pristine TiN(100), H2O adsorbed on a full inhibitor layer of butylphosphonic acid (bound by BuPO3H2 → PC4H10O3* + ½ H2; 5.6 per nm²), 1.78 nm² cell by rev-vdW-DF2//r2SCAN+rVV10 (remark: r2SCAN+rVV10 missed its lab check on layers' densities and losses; its electronic state is in doubt) -> molecular ΔE_ads (negative for binding) -0.12 eV
a-HfO2 (6.7 OH/nm²), reaction HfCl4 → HfCl3* + Cl* at a full inhibitor layer of butyltrihydroxysilane (bound by Si(nBu)(OH)3 + OH* → SiC4H11O3* + H2O; 4.2 per nm²), 1.19 nm² cell, gas at 10 Pa by transition-state theory on optB88-vdW//r2SCAN+rVV10 (remark: not checked against measurements; a lower path may exist; from a constrained structure, not a true saddle; one patch of a glass that a learned potential made; the product can fall back, so it assumes a further step that takes 1 s; the reference layer relaxed to a lower form; the top is only an upper limit; the top may be a constrained point on the way into the layer; with estimated vibrations) -> log10 of the net turnover frequency in s⁻¹ at 150 °C, neglecting competing reactions -15.2, log10 of the net turnover frequency in s⁻¹ at 250 °C, neglecting competing reactions -14.9, log10 of the net turnover frequency in s⁻¹ at 350 °C, neglecting competing reactions -14.7
Ru(0001) precovered with one monolayer of H in threefold fcc hollows, full inhibitor layer of butanethiol (bound by BuSH → C4H9S* + ½ H2), 1.57 nm² cell, 4.4 molecules per nm² by r2SCAN+rVV10 (remark: the full layer is unfavourable at 200 °C and 100 Pa; this layer may not form) -> largest opening diameter after removal of the most weakly bound molecule 1.1 Å
bare W(110), reaction C3H7O* + H2O → iPrOH + OH* at a full inhibitor layer of isopropanol (bound by iPrOH → C3H7O* + ½ H2; 4.0 per nm²), 1.48 nm² cell, gas at 10 Pa by transition-state theory on rev-vdW-DF2//r2SCAN+rVV10 (remark: r2SCAN+rVV10 missed its lab check on layers' densities and losses; the top comes before the co-reactant splits) -> log10(k_−1/s⁻¹) for the reverse step at 250 °C 11.2, base-10 logarithm of the reactive sticking coefficient, 250 °C -4.3
SiO2 (amorphous, dried, strained exposed Si, 1.4 free OH/nm²), reaction Ru(tmm)(CO)3 → Ru(tmm)(CO)2* + CO (Ru(tmm)(CO)3 = tricarbonyl(trimethylenemethane)ruthenium) at a full inhibitor layer of (dimethylamino)trimethylsilane (bound by SiMe3(NMe2) → SiC3H9* + C2H6N*; 0.7 per nm²), 1.45 nm² cell, gas at 10 Pa by transition-state theory on optB88-vdW//r2SCAN+rVV10 (remark: not checked against measurements; one patch of a glass that a learned potential made; the slab has a lower form; with estimated vibrations) -> log10 of the net turnover frequency in s⁻¹ at 150 °C, neglecting competing reactions -8.2, log10 of the net turnover frequency in s⁻¹ at 250 °C, neglecting competing reactions -6.8, log10 of the net turnover frequency in s⁻¹ at 350 °C, neglecting competing reactions -5.9
bare Cu(111), reaction [C6H6N]* + Ir(MeCp)(chd) → MeCp* + [C6H6N]Ir(chd) (Ir(MeCp)(chd) = (1,3-cyclohexadiene)(methylcyclopentadienyl)iridium) at a full inhibitor layer of aniline (bound by aniline → C6H6N* + ½ H2; 5.4 per nm²), 1.48 nm² cell, gas at 10 Pa by transition-state theory on rev-vdW-DF2//r2SCAN+rVV10 (remark: not checked against measurements; a surface atom is drawn up, over an unknown barrier; an inhibitor lifts off the surface, over an unknown barrier; from a constrained structure, not a true saddle; with estimated vibrations) -> log10 of the rate constant from the adsorbed state in s⁻¹ at 250 °C -17.1